Crystal  Space group  System  Functional  Remark  ¹⁷O C_Q [MHz]  Integrated spin magnetization in the atom's Voronoi volume [electrons]
ordered Hf0.5Zr0.5O2  Pc  La_Zr–Ti_Hf, polar orthorhombic phase, Hf and Zr in alternate (001) planes, charge 0, spin 1/2, about C1 symmetry, nucleus: O with 1 O at 2.13 Å, 1 Hf at 2.14 Å, 2 Zr at 2.17 to 2.22 Å and 1 Ti at 2.59 Å, with the most spin  r2SCAN on HSE06 geometries  a lower, rearranged state exists  -7.44  0.492
HfO2  Pca21  Ta on Hf's site, charge -1, spin 1, about C1 symmetry, nucleus: O with 3 Hf at 2.03 to 2.14 Å, 3.54 Å from the atom with the most spin  r2SCAN on HSE06 geometries  the electron may be partly the host's own  1.54  0.024
alpha-aluminum(III) oxide  -  Zn_Al–Zn_Al, charge +1, spin 3/2, about C1 symmetry, nucleus: O with 3 Al at 1.89 to 1.96 Å and 1 Zn at 2.14 Å, 2.48 Å from the atom with the most spin  r2SCAN on HSE06 geometries  the ground state is unsure  -5.16  0.322
HfSiO4  I41/amd  B on Si's site next to interstitial H, charge -1, spin 1/2, about C1 symmetry, nucleus: O with 1 B at 1.44 Å and 2 Hf at 2.12 to 2.26 Å, 1.44 Å from the atom with the most spin  r2SCAN on HSE06 geometries  this charge is never the stable one  -4.04  0.042
monoclinic ZrO2  P21/c  Hf on Zr's site next to Ti on Zr's site, charge -1, spin 1/2, about C1 symmetry, nucleus: O with 2 Zr at 2.01 to 2.12 Å and 1 Ti at 2.05 Å, 2.05 Å from the atom with the most spin  r2SCAN on HSE06 geometries  -  0.69  0.015
α-quartz SiO2  P3221  Mg on Si's site next to Mg on Si's site, charge -1, spin 1/2, about C1 symmetry, nucleus: O with 1 O at 1.32 Å and 1 Si at 1.70 Å, 1.32 Å from the atom with the most spin  r2SCAN on HSE06 geometries  -  -13.7  0.267